{"formula": "Hf₂NiRh", "sg": "P4/mmm", "xc": "PET-OMat-S (machine-learned potential)", "modulus of rigidity (Hill average) [GPa]": 21.04, "polycrystalline Young's modulus (Hill) [GPa]": 60.44, "C11 [GPa]": 163.1, "C12 [GPa]": 159.6, "C13 [GPa]": 146.0, "C33 [GPa]": 208.1}
{"formula": "NiN₄H₆O₄", "sg": "C2/m", "case": "under 2 GPa pressure", "xc": "HSE06", "calculated band gap Eg [eV]": 3.2}
{"formula": "W₂MoGa₂", "sg": "P4/mbm", "xc": "WC", "remark": "doubtful: it includes the strain energy of another functional's geometry", "formation enthalpy [eV per atom]": 0.3}
{"formula": "MnFe₁₅", "sg": "Pm3̄m", "xc": "PBEsol+SOC", "electronic density of states near the Fermi level (within about 0.4 eV) [states/eV per atom]": 1.153, "largest single-site spin moment (m_max) [μ_B]": 2.294, "maximum magnitude of the site-projected orbital moment [μ_B]": 0.053}